DFT results

pre-reaction complex of the gas-phase ligand exchange CuCl + SiH(CH<sub>3</sub>)<sub>3</sub> → CuH + SiCl(CH<sub>3</sub>)<sub>3</sub>, S = 0
functional: ωB97X-D3(BJ)
Si-Cl distance (bond that the reaction forms): 4.34 Å
Si-Cl Mayer bond order (bond that the reaction forms): 0.00

F-terminated m-ZrO<sub>2</sub>(-111) (18.0 F nm⁻²), reaction Zr* + 4 F* + 2 Sn(acac)2(g) → Zr vacancy + ZrF2(acac)2(g) + 2 SnF(acac)(g) at a top Zr atom (originally bonded to already come out onto the surface, 6.4 Å from its site, and has 6 F), with surface reconstruction, 1.33 nm² surface cell
functional: RPBE//r2SCAN+rVV10
remark: r2SCAN+rVV10 missed its lab check on which materials etch; the surface has many rebuilt forms, and lower ones may exist; the surface is metastable, as it has a lower form
overall reaction energy per atom removed: 0.07 eV

gaseous Sc(MeCp)2, name: bis(methylcyclopentadienyl)scandium
functional: ωB97M-V//ωB97X-D3(BJ)
Sc 3d share of the orbital emptied by vertical ionization: 66 %
C 2p share of the orbital emptied by vertical ionization: 16 %
share of the orbital emptied by vertical ionization that lies outside the free atoms' occupied shells: 17 %
root-mean-square radius of the orbital emptied by vertical ionization: 1.6 Å

amorphous Si3N4 with 4.3 NH2 and 4.3 NH per nm², carrying the product of Mo(PhEt)2 → Mo(PhEt)* + PhEt, reaction Mo(PhEt)* + H2 → Mo(H2)* + PhEt (with further changes of bonds, with the co-reactant's H-H bond parted), surface cell area 1.16 nm², p = 10 Pa
functional: transition-state theory on r2SCAN+rVV10
remark: not checked against measurements; its edge-sharing tetrahedra may be unusually reactive; one patch of a glass that a learned potential made; other bonds change too; the precursor's own reaction is doubtful; the slab has a lower form
Arrhenius activation energy of desorption of the gaseous product (250 °C): 0.51 eV
log10 of the prefactor of desorption of the gaseous product in s⁻¹ (250 °C): 17.3
log10 of the rate constant of desorption of the gaseous product in s⁻¹ (250 °C): 12.4